Calculated properties

[MS2] TiTaSi3C5 [P3m1]: average DOS within approximately ±0.2 eV of the Fermi level = 0.376 states/eV per atom